compound & space group & method & remark & formation energy [eV/atom] & lab value \\
\hline
Sc$_6$Co$_3$NiZn$_2$ & I4mm, tetragonal & N12 & - & -0.36 & - \\
MgGdPtGe2 & I-4m2 & r²SCAN & - & -0.82 & - \\
MoCo6Ga & P4/mmm & GGA-PBEsol & - & -0.09 & - \\
TiCu$_2$Sn & P4/mmm, tetragonal & GGA-PBEsol & - & -0.16 & - \\
ZrTe$_3$ (zirconium tritelluride) & P2$_1$/m, monoclinic & PET-MAD-S 1.6 (machine-learned potential) & doubtful: it includes the strain energy of another functional's geometry & -0.83 & - \\
WRu$_2$Si & P4/mmm, tetragonal & r²SCAN & - & -0.36 & - \\
TiMoCu$_6$ & P4/mmm, tetragonal & r²SCAN & - & 0.21 & - \\
CdPd2Cu & Fm-3m & AM05 & - & -0.24 & - \\
Ga$_7$As$_4$Sb$_3$ & R3m, rhombohedral & PET-OMat-S+D3(BJ) (machine-learned potential) & - & -0.17 & - \\
Mg$_2$SiTe$_4$ & I-42m, tetragonal & SevenNet-0 (machine-learned potential) & doubtful: it relaxed to a cell whose proportions differ from the given one's by over 8% & -0.51 & - \\
Li$_2$ZnPbO$_4$ & I-42m, tetragonal & SevenNet-0 (machine-learned potential) & - & -1.46 & - \\
Cs$_2$RbBr$_3$ & P-3m1, trigonal & r²SCAN & - & -2.10 & - \\
nickel(II) orthosilicate spinel & - & r²SCAN & - & -1.96 & formation enthalpy = -328 kcal/mol (spinel, 298 K) \\
LaZnSn2 & P4/nmm & GGA-PBEsol & - & -0.56 & - \\
niobium germanium carbide MAX phase & P6$_3$/mmc, hexagonal & HSE & - & -0.67 & - \\
Eu$_2$Co$_4$AsP$_3$ & Amm2, orthorhombic & r²SCAN & doubtful: it relaxed to a cell whose proportions differ from the given one's by over 8% & -0.87 & - \\
W2MoNi & P4/mmm & r²SCAN & - & 0.20 & - \\
Li4Mg2ZnCdAs4 & I-42m & r²SCAN & - & -0.75 & - \\
Hf$_2$Ta$_3$MoC$_6$ & P-3m1, trigonal & LDA & doubtful: it includes the strain energy of another functional's geometry & -0.68 & - \\
Y$_2$Cu$_2$Zn & Immm, orthorhombic & HSE & doubtful: it includes the strain energy of another functional's geometry & -0.29 & - \\
CdAg$_2$SnS$_4$ & I-4, tetragonal & WC & doubtful: it includes the strain energy of another functional's geometry & -0.36 & CdAg2SnS4 (phase not stated): formation enthalpy = -383.3 kJ/mol (298 K) \\
yttrium manganese germanide (YMn2Ge2) & I4/mmm & BEEF-vdW & - & -0.48 & - \\
La$_2$ScInO$_6$ & R-3, rhombohedral & HSE & - & -3.11 & - \\
Na$_2$ScInCl$_6$ & R3, rhombohedral & r2SCAN+SOC & - & -2.00 & - \\
Mg$_2$Zn$_2$SnWO$_8$ & C2/m, monoclinic & GGA-PBEsol & - & -1.93 & - \\
IrAgCu$_2$Al$_4$ & P3m1, trigonal & GGA-PBEsol & - & -0.36 & - \\
InGe & P4/mmm, tetragonal & RPA@r2SCAN & - & 0.30 & - \\
Cu2CdSiS4 & I-42m & PET-OMAD-S (machine-learned potential) & - & -0.55 & - \\
SrNaN & I4mm, tetragonal & PET-OMAD-S+D3(BJ) (machine-learned potential) & - & 0.06 & - \\
LaGa$_2$Si$_2$ & P-3m1, trigonal & GGA-PBEsol & - & -0.39 & - \\
ordered Zr$_{0.5}$Ti$_{0.5}$Se$_3$ & Pm, monoclinic & r2SCAN+D3(BJ) & - & -1.10 & - \\
NiAs-type chromium(II) telluride & - & MACE-MPA-0 (machine-learned potential) & - & -0.06 & - \\